Simulation summary

- SnMo2S2Se4 in P3m1: rev-vdW-DF2 density of states within about 0.2 eV of the Fermi level 0.329 states/eV per atom
- PbZr2 in No. 140: DFT (LDA) density of states within about 0.2 eV of the Fermi level 0.570 states/eV per atom
- Nb2Ni in No. 129, constrained to the Nb2Pd lattice: vdW-DF2 density of states within about 0.2 eV of the Fermi level 1.069 states/eV per atom
- HfLiRh4Zn2 in No. 123: DFT (LDA) density of states within about 0.2 eV of the Fermi level 0.537 states/eV per atom
- Ge4Ni3SnY2 in No. 115: vdW-DF-cx density of states within about 0.2 eV of the Fermi level 0.325 states/eV per atom
- Au3AgSn3 in Cm: BEEF-vdW density of states within about 0.2 eV of the Fermi level 0.357 states/eV per atom
- NbP2Si2Zr in No. 99: M06-SX density of states within about 0.2 eV of the Fermi level 0.154 states/eV per atom
- Al4CoCuNi2 in No. 99: PBEsol+SOC density of states within about 0.2 eV of the Fermi level 0.359 states/eV per atom, largest spin moment on one atom 0.468 μB, largest orbital moment on one atom, in size 0.020 μB
- Fe2NiPb in No. 123: DFT (r2SCAN) density of states within about 0.2 eV of the Fermi level 0.709 states/eV per atom, mean Fermi velocity 3.921 10⁵ m/s, spin polarisation near the Fermi level -46.33 %, elastic constant C11 165.2 GPa, elastic constant C12 143.3 GPa, elastic constant C13 91.44 GPa
- FeGa5Lu in No. 123: DFT (r2SCAN) density of states within about 0.2 eV of the Fermi level 0.408 states/eV per atom
- N5Ta2W3 in No. 38, (001) biaxial strain, ε∥ = +2%, ε⊥ = 0: DFT-PBEsol density of states within about 0.2 eV of the Fermi level 0.417 states/eV per atom, energy relative to the unstrained cell 23.20 meV/atom, mean in-plane stress, positive in tension 17.31 GPa
- Ir4N in No. 221: DFT-PBEsol density of states within about 0.2 eV of the Fermi level 1.426 states/eV per atom, elastic constant C44 46.83 GPa
- CoMnSi2Ti in No. 119: DFT (r2SCAN) density of states within about 0.2 eV of the Fermi level 0.518 states/eV per atom, spin polarisation near the Fermi level 17.47 %, largest spin moment on one atom 3.020 μB
- AgCuGa2W4 in No. 6, biaxially strained by +3% in the (001) plane: DFT-PBEsol density of states within about 0.2 eV of the Fermi level 0.470 states/eV per atom, energy relative to the unstrained cell 24.24 meV/atom, mean in-plane stress, positive in tension 7.411 GPa
- AlNbPt2 in No. 225, constrained to the NbRu2Al lattice: DFT (r2SCAN) density of states within about 0.2 eV of the Fermi level 0.687 states/eV per atom, mean Fermi velocity 5.008 10⁵ m/s
- BaZrN2 in R-3m, +0.8% biaxial strain in the (10-10) plane: DFT-PBEsol (remark: doubtful: the average over energy may be far from the value at the Fermi level itself, and can even change the other way) density of states within about 0.2 eV of the Fermi level 0.185 states/eV per atom
- GeMo2Ni2Si3 in No. 99: LDA (VWN) density of states within about 0.2 eV of the Fermi level 0.743 states/eV per atom
- Ga4SnSr2Zn3 in No. 115: DFT (r2SCAN) density of states within about 0.2 eV of the Fermi level 0.324 states/eV per atom
- Hf2RuTi in No. 123, biaxially strained by -1.5% in the (001) plane: DFT (r2SCAN) density of states within about 0.2 eV of the Fermi level 1.097 states/eV per atom, mean Fermi velocity 3.164 10⁵ m/s, mean in-plane stress, positive in tension -3.933 GPa
- orthorhombic MoO3Sr, +1.5% uniaxial deformation along [001]: WC (remark: doubtful) density of states within about 0.2 eV of the Fermi level 0.393 states/eV per atom
- Fe4Ir in No. 87, (100) biaxial strain, ε∥ = +2.4%, ε⊥ = 0: DFT-PBEsol density of states within about 0.2 eV of the Fermi level 0.886 states/eV per atom, spin polarisation near the Fermi level 11.61 %, largest spin moment on one atom 2.559 μB, mean in-plane stress, positive in tension 9.994 GPa
- B1 NpS, biaxially strained by +1.6% in the (001) plane: DFT-PBEsol density of states within about 0.2 eV of the Fermi level 3.087 states/eV per atom, mean Fermi velocity 1.128 10⁵ m/s, spin polarisation near the Fermi level 78.90 %, largest spin moment on one atom 3.639 μB, mean in-plane stress, positive in tension 4.602 GPa [experimental value: unstrained NpS (NaCl type, Fm-3m): ordered moment 0.9 μB (for Np)]
- Ba3GaIn2Mg3 in No. 189, (11-20) biaxial strain, ε∥ = +3%, ε⊥ = 0: DFT-PBEsol density of states within about 0.2 eV of the Fermi level 0.908 states/eV per atom, energy relative to the unstrained cell 10.88 meV/atom, mean in-plane stress, positive in tension 1.759 GPa
- Al4Fe2IrRh in No. 123, constrained to the Ti4Fe2IrRh lattice: DFT-PBEsol density of states within about 0.2 eV of the Fermi level 0.825 states/eV per atom, spin polarisation near the Fermi level -25.96 %, largest spin moment on one atom 0.261 μB